DFT results

When P substituting for Se (site 4 of 4) in YSeF (space group P21/m) (1 in 16) is calculated with HSE (remark: doubtful: it includes the strain energy of another functional's geometry), the substitution energy is 3.26 eV. When a film with its surfaces parallel to the (110) planes of tin arsenide (approx. thickness 12 Å, Al instead of the outermost Sn) is calculated with r²SCAN, the calculated band gap is 0.00 eV. When a (101)-oriented Sr₂Sb₂Te surface (space group I4/mmm) (16.6 Å thick) is calculated with HISS, the calculated smallest direct gap is 0.415 eV. When a film with its surfaces parallel to the (110) planes of WIr₃Co₂ (approximately 8 Å thick, indexed in the ordered unit cell, with Cu on the outermost Co sites) is calculated with HISS, the calculated band gap is 0.00 eV.